Calculated properties

Bi₂Mo₅O₁₈(001) [C2] by HSE06, as a correction to r2SCAN+rVV10 → IP_HSE06 9.82 eV, electron affinity (EA) from the HSE06 hybrid functional 6.46 eV
LiCuCdSiSe₄ [P2₁/c] by r2SCAN+rVV10 → volume per atom 23.8 Å³/atom